{"formula": "grain-boundary Mn in fcc Cu (Σ9 asymmetric tilt, planes (111)/(1̄1̄5), axis [11̄0])", "case": "one solute atom per 1.00 nm²", "xc": "PBEsol", "remark": "only its sign in r2SCAN was checked against measurements", "ΔW_sep per solute atom (Rice-Wang), solute at the most stable site of either fracture surface, negative for embrittlement [eV]": 0.17}
{"formula": "Sn solute at the Σ11 (332)/[11̄0] symmetrical tilt grain boundary of bcc Mo", "case": "one solute atom per 0.93 nm²", "xc": "r²SCAN", "remark": "only its sign was checked against measurements", "ΔW_sep per solute atom (Rice-Wang), solute at the most stable site of either fracture surface, negative for embrittlement [eV]": -1.92, "change in work of separation per unit area (solute at its most stable site on either fracture surface) [J m-2]": -0.33}
{"formula": "Cl substituting for Ru at the Σ5 (210)[001] symmetric tilt grain boundary in RuAl with the CsCl structure", "case": "one solute atom per 1.19 nm²", "xc": "r²SCAN", "remark": "not checked against measurements; the host has moments that may be an artifact", "solute-induced change in the work of separation per solute atom in the Rice-Wang model, solute staying where cleavage leaves it (negative = embrittling) [eV]": -2.49, "change in work of separation per area, solute retained at the site exposed by cleavage [J m-2]": -0.33, "surface segregation energy from a substitutional site in bulk RuAl, solute left at its as-cleaved site (negative if bound) [eV]": -3.87}
{"formula": "B at the coincidence-site-lattice interface Ir(111)/bcc Ta(110)", "case": "one solute atom per 0.77 nm², matched at 6:5 surface cells, rotated by 19.5°, Ta strained by 0.8% and -1.3%", "xc": "RPBE", "remark": "the same calculation in r2SCAN missed its lab check; an idealized interface, with no sites tried inside the Ta; the conductor would break within itself first", "Rice-Wang change in cleavage work per impurity atom (negative when embrittling), impurity left on the Ir side of the cleaved interface [eV]": -0.55}
{"formula": "Rh (fcc) sigma-3 (111)[11̄0] symmetric tilt grain boundary containing C", "case": "one solute atom per 0.75 nm²", "xc": "RPBE", "remark": "only its sign in r2SCAN was checked against measurements", "ΔW_sep per solute atom (Rice-Wang), solute at the most stable site of either fracture surface, negative for embrittlement [eV]": -0.63}
{"formula": "Si impurity at the Σ5 (210)[001] symmetric tilt grain boundary in face-centered cubic Ir", "case": "one solute atom per 0.83 nm²", "xc": "RPBE", "remark": "only its sign in r2SCAN was checked against measurements; the fracture surfaces are metastable", "ΔW_sep per solute atom (Rice-Wang), solute at the most stable site of either fracture surface, negative for embrittlement [eV]": -0.94}
{"formula": "manganese at the Σ7 (0001) twist grain boundary in hexagonal close-packed ruthenium", "case": "one solute atom per 1.33 nm²", "xc": "PBEsol", "remark": "only its sign in r2SCAN was checked against measurements", "ΔW_sep per solute atom (Rice-Wang), solute at the most stable site of either fracture surface, negative for embrittlement [eV]": -0.02}
{"formula": "F_i at the Σ5 (210)[001] STGB of CsCl-type NiAl", "case": "one solute atom per 0.73 nm²", "xc": "r²SCAN", "remark": "not checked against measurements", "ΔW_sep per solute atom (Rice-Wang), solute at the most stable site of either fracture surface, negative for embrittlement [eV]": -2.87, "change in work of separation per unit area (solute at its most stable site on either fracture surface) [J m-2]": -0.63, "FS segregation energy of the solute from an interstitial site in bulk NiAl, minimum-energy site on either fracture surface (negative = bound) [eV]": -4.91}